We ran r2SCAN+rVV10 on Ba₂Sc₂O₅ [C2/m] and found that its calculated band gap is 4.1 eV.
When stannite Cu2HgSiTe4 [I-42m] (+2% uniaxial strain along [100], other dimensions held) is calculated with PBEsol, the calculated band gap is 0.0 eV.
When Cd₄SeSTe₂ [Aem2] is calculated with HSE06, the calculated band gap is 1.4 eV.
We ran evGW@r2SCAN on SO₂ [Aea2] (at 1 GPa) and found that its calculated band gap is 7.5 eV.
When CaNS₃ [R-3] is calculated with r2SCAN+rVV10, the calculated band gap is 0.0 eV.
When PbHg2SeTe2 [I4/mmm] is calculated with HSE06, the calculated band gap is 0.0 eV.
When Na₂H₄GaO₄Cl [P4/nmm] is calculated with evGW0@r2SCAN, the calculated band gap is 7.8 eV.
When Ba₄Ge₂N₄Br₂ICl [P1] is calculated with TASK, the calculated band gap is 4.3 eV.